Calculated properties

compound; symmetry; theory; remark; surface energy per unit area [J/m²]
Al6 O12 Se1 Sr4(100) surface; I-43m; r2SCAN+rVV10; perhaps lowered by a distortion; 1.65